DFT results

Calculations on an As dangling bond (backed by one Al, one Ga and one In) with added F (charge -2; 0.1 Å into the In0.5Ga0.5As from the interface; nearest its centre are Al at 1.4 Å, As at 1.7 Å and F at 1.7 Å) in a stack of Al$_{2}$O$_{3}$ on In$_{0.5}$Ga$_{0.5}$As(001) (As-term.) with PBEsol on HSE06 geometries (remark: atoms' shifts narrowly missed their lab check; one small model of the interface; the alloy is an ordered stand-in; the passivant doesn't stay bonded at the defect; the defect has rebonded away from its first site) yield a defect-induced initial-state ΔE$_{B}$(Al 2p) for one atom at a distance of 1.4 Å from the defect center of -0.66 eV, a defect-induced initial-state ΔE$_{B}$(As 3d) for one atom at a distance of 1.7 Å from the defect center of -1.11 eV, a defect-induced initial-state ΔE$_{B}$(O 1s) for one atom at a distance of 2.4 Å from the defect center of -0.50 eV, a defect-induced initial-state ΔE$_{B}$(Ga 2p) for one atom at a distance of 2.8 Å from the defect center of -0.46 eV, a defect-induced initial-state ΔE$_{B}$(O 1s) for one atom at a distance of 2.9 Å from the defect center of -0.67 eV and a defect-induced initial-state ΔE$_{B}$(O 1s) for one atom at a distance of 3.2 Å from the defect center of -0.62 eV.